We ran DFT-PBEsol on the open ledge with line direction [11-2] on the (111)-oriented surface of NiSi2 (CaF2-type, unreconstructed vicinal (597), 13.3 Å wide terraces terminated by a complete Si-Ni-Si trilayer, monolayer-high step, lowest-energy edge (PBEsol, midpoint of the chemical potential range), stoichiometric, least coordinated atom Si (CN = 5), at the Si site with CN = 8 within 2.80 Å) and found that its atomic shift from the bulk-truncated position perpendicular to the vicinal plane (positive toward the vacuum) is 0.20 angstrom and its average relative bond-length change Δd/d_bulk is 1.5 %.
We ran DFT-PBEsol on a step kink (step edge ∥ [1-11]) on the (110) surface of AlRu [Pm-3m, No. 221] (non-reconstructed vicinal (6 5 -2), kinks 8.6 Å apart, terraces 8.0 Å wide, Al-poor kink (ΔN_Al = −0.5 vs. crystal plus terraces), Al site with CN = 8 (cutoff 3.09 Å)) and found that its atomic shift from the bulk-truncated position perpendicular to the vicinal plane (positive toward the vacuum) is -0.09 angstrom and its average relative bond-length change Δd/d_bulk is -0.9 %.
When the (10-11) facet of VSi2 [P6_222, No. 180] (C40 structure, 16.7 Å slab, relaxed in the 1×1 cell, a corrugated cut whose sides interlock by 0.03 Å, with Si outermost on both sides, for the V atom 1.57 Å below the outermost atom) is calculated with DFT-r2SCAN (remark: r2SCAN probably overstates the clean faces' magnetism), the out-of-plane displacement Δz from the bulk site (positive outward) is 0.00 angstrom, the lateral displacement relative to the bulk-terminated position is 0.03 angstrom, the Bader effective charge Q is 0.86 e and the shortest vanadium-silicon distance is 2.441 angstrom.
We ran DFT-PBEsol on an open step edge running parallel to [11-2] on Ti-terminated (111) terraces of TiN [Fm-3m, No. 225] (monolayer-high unreconstructed step from the (153) vicinal surface, terrace width 4.5 Å, most stable edge termination in PBEsol for μ midway between the elemental limits, lowest-coordinated edge atom Ti (CN 3), N excess of 1 per step period over bulk plus terraces, for Ti with CN 4 (cutoff 2.53 Å)) and found that its atomic shift from the bulk-truncated position perpendicular to the vicinal plane (positive toward the vacuum) is -0.13 angstrom, its average relative bond-length change Δd/d_bulk is -3.0 % and its centre of the occupied d band (εd − EF) is -3.08 eV.
We ran r2SCAN+rVV10 on the (10-10) facet of SnS2 [P-3m1, No. 164] (1T, slab thickness 15.9 Å, relaxed in 1×1, interplanar spacing at the cut 1.06 Å, S outermost on both surfaces, outermost S atom) and found that its out-of-plane displacement Δz from the bulk site (positive outward) is 0.27 angstrom, its lateral displacement relative to the bulk-terminated position is 0.27 angstrom, its Bader effective charge Q is -0.77 e and its shortest sulfur-tin distance is 2.455 angstrom.
We ran DFT-r2SCAN on the (210) facet of ZrN [Fm-3m, No. 225] (15.4 Å slab model cleaved across an interlayer gap of 1.03 Å, relaxed with (1×1) periodicity, each face ending in Zr and N, Zr atom 0.12 Å deeper than the atom nearest the vacuum) (remark: r2SCAN probably overstates the clean faces' magnetism) and found that its out-of-plane displacement Δz from the bulk site (positive outward) is -0.16 angstrom, its lateral displacement relative to the bulk-terminated position is 0.08 angstrom, its Bader effective charge Q is 1.84 e and its shortest zirconium-nitrogen distance is 2.072 angstrom.
When the (100) surface of BaTiO3 [P4mm] (tetragonal perovskite structure, 15.9 Å slab, relaxed in the 1×1 cell, cut between atomic planes 1.99 Å apart, with Ti and O outermost on one side and Ba and O on the other, on the side cut with Ti and O outermost, for the Ba atom 1.91 Å below the outermost atom) is calculated with DFT-r2SCAN (remark: in r2SCAN the structure is unstable, or nearly so, even before it's strained; may depend on the slab's thickness), the out-of-plane displacement Δz from the bulk site (positive outward) is 0.10 angstrom, the lateral displacement relative to the bulk-terminated position is 0.02 angstrom, the Bader effective charge Q is 1.57 e and the shortest barium-oxygen distance is 2.701 angstrom.
We ran DFT-r2SCAN on the (100) facet of InAs [F-43m, No. 216] (relaxed 1×1 slab, t = 18.3 Å, layer spacing d = 1.53 Å at the cut, as-cleaved In/As surfaces, As at 2.17 Å inward of the outermost atom on the As surface) (remark: the clean faces are a reconstruction, which may need heat to form; may depend on the slab's thickness) and found that its out-of-plane displacement Δz from the bulk site (positive outward) is 0.01 angstrom, its lateral displacement relative to the bulk-terminated position is 0.69 angstrom, its Bader effective charge Q is -0.60 e and its nearest-neighbor As-As distance is 2.469 angstrom.
We ran DFT-PBEsol on the step along the [0-11] direction, of the type produced by an offcut toward (100), on the (211)-oriented surface of W [Im-3m, No. 229] (vicinal (12 5 5), 15.5 Å terraces, step height 1 ML, no reconstruction, avg. over W sites with CN = 12 for r_cut = 3.28 Å) and found that its atomic shift from the bulk-truncated position perpendicular to the vicinal plane (positive toward the vacuum) is 0.02 angstrom, its average relative bond-length change Δd/d_bulk is -0.8 % and its centre of the occupied d band (εd − EF) is -2.70 eV.
When the (11-20) surface of IrAl3 [P63/mmc] (Na3As-type structure, 17.1 Å slab, relaxed in the 1×1 cell, cut between atomic planes 2.13 Å apart, with Ir and Al outermost on both sides, for the Al atom 2.31 Å below the outermost atom) is calculated with DFT-r2SCAN, the out-of-plane displacement Δz from the bulk site (positive outward) is -0.03 angstrom, the lateral displacement relative to the bulk-terminated position is 0.05 angstrom, the Bader effective charge Q is 1.97 e and the shortest aluminum-iridium distance is 2.358 angstrom.
We ran DFT-PBEsol on the densely packed, square-faceted A step on the (111) facet of Co [Fm-3m, No. 225] (vicinal (223), 9.9 Å terraces, step height 1 ML, no reconstruction, avg. over Co sites with CN = 9 for r_cut = 2.94 Å) and found that its atomic shift from the bulk-truncated position perpendicular to the vicinal plane (positive toward the vacuum) is -0.05 angstrom, its average relative bond-length change Δd/d_bulk is -0.9 %, its centre of the occupied d band (εd − EF) is -2.08 eV and its site-resolved magnetic moment is 1.70 μB.
We ran r2SCAN+rVV10 on the (0001) facet of GaSe [P6_3/mmc, No. 194] (β-GaS-type structure, 16.1 Å slab, relaxed in the 1×1 cell, cut between atomic planes 3.31 Å apart, with Se outermost on both sides, for the outermost Se atom) and found that its out-of-plane displacement Δz from the bulk site (positive outward) is 0.00 angstrom, its lateral displacement relative to the bulk-terminated position is 0.00 angstrom, its Bader effective charge Q is -0.73 e and its shortest selenium-gallium distance is 2.459 angstrom.
When the (100) surface of NiSi [Pnma] (MnP-type structure, axes b < a < c, 15.3 Å slab, relaxed in the 1×1 cell, cut between atomic planes 0.73 Å apart, with Si outermost on both sides, for the outermost Si atom) is calculated with DFT-r2SCAN (remark: may depend on the slab's thickness), the out-of-plane displacement Δz from the bulk site (positive outward) is -0.09 angstrom, the lateral displacement relative to the bulk-terminated position is 0.04 angstrom, the Bader effective charge Q is 0.43 e and the shortest silicon-nickel distance is 2.277 angstrom.
When the (111) facet of ZnCu [Pm-3m, No. 221] (relaxed 1×1 slab with Zn and Cu terminations, thickness 16.9 Å, interlayer spacing at the cut 0.84 Å, Zn-terminated side, Cu at a depth of 2.43 Å from the outermost atom) is calculated with DFT-r2SCAN (remark: may depend on the slab's thickness), the out-of-plane displacement Δz from the bulk site (positive outward) is -0.10 angstrom, the lateral displacement relative to the bulk-terminated position is 0.00 angstrom, the Bader effective charge Q is -0.15 e and the shortest copper-zinc distance is 2.433 angstrom.
When the (001) facet of SiO2 [P4_12_12, No. 92] (α-cristobalite structure, 20.7 Å slab, relaxed in the 1×1 cell, cut between atomic planes 0.79 Å apart, with O outermost on both sides, for the Si atom 2.06 Å below the outermost atom) is calculated with DFT-r2SCAN (remark: may depend on the slab's thickness; the slab may have begun to change phase, so it may depend on the thickness), the out-of-plane displacement Δz from the bulk site (positive outward) is 0.01 angstrom, the lateral displacement relative to the bulk-terminated position is 0.51 angstrom, the Bader effective charge Q is 3.27 e and the shortest silicon-oxygen distance is 1.613 angstrom.
We ran DFT-r2SCAN on the (311) facet of CeO2 [Fm-3m, No. 225] (fluorite-structured 16.4 Å slab, 1×1 lateral cell, relaxed, interplanar gap at the cut 0.82 Å, O outermost top and bottom, Ce atom at a depth of 0.97 Å below the outermost atom) (remark: the clean faces are a reconstruction, which may need heat to form) and found that its out-of-plane displacement Δz from the bulk site (positive outward) is 0.09 angstrom, its lateral displacement relative to the bulk-terminated position is 0.24 angstrom, its Bader effective charge Q is 2.34 e and its shortest cerium-oxygen distance is 2.121 angstrom.
When the (11-22) surface of AlN [P63mc] (wurtzite structure, 18.4 Å slab, relaxed in the 1×1 cell, a corrugated cut whose sides interlock by 0.31 Å, with Al outermost on one side and N on the other, on the side cut with N outermost, for the N atom 0.94 Å below the outermost atom) is calculated with DFT-r2SCAN (remark: may depend on the slab's thickness), the out-of-plane displacement Δz from the bulk site (positive outward) is 0.04 angstrom, the lateral displacement relative to the bulk-terminated position is 0.22 angstrom, the Bader effective charge Q is -2.21 e, the shortest nitrogen-aluminum distance is 1.784 angstrom and the site-resolved magnetic moment is 0.15 μB.
We ran DFT-r2SCAN on the (101) facet of Al3Ta [I4/mmm, No. 139] (Al3Ti-type (D0_22), relaxed 1×1 slab of 17.5 Å, cut across a 0.87 Å interlayer spacing, Al termination on both faces, surface Al atom on one face) (remark: r2SCAN probably overstates the clean faces' magnetism) and found that its outward relaxation from the bulk position (lower of 2 distinct values) is -0.08 angstrom, its surface-normal relaxation from the bulk site, positive outward, greater of 2 distinct values is -0.07 angstrom, its lateral displacement from the bulk site, lower of 2 distinct values is 0.01 angstrom, its lateral displacement from the bulk site, the higher of its 2 distinct values is 0.21 angstrom, its Bader partial charge QB (min. of 2 distinct values) is 0.17 e and its Bader partial charge QB (max. of 2 distinct values) is 0.21 e.
We ran DFT-r2SCAN on the (01-12) facet of Sb [R-3m, No. 166] (A7 structure, 15.8 Å slab, relaxed in the 1×1 cell, cut between atomic planes 2.92 Å apart, for the Sb atom 0.10 Å below the outermost atom) (remark: may depend on the slab's thickness) and found that its out-of-plane displacement Δz from the bulk site (positive outward) is -0.13 angstrom, its lateral displacement relative to the bulk-terminated position is 0.40 angstrom, its Bader effective charge Q is -0.02 e and its nearest-neighbor Sb-Sb distance is 2.876 angstrom.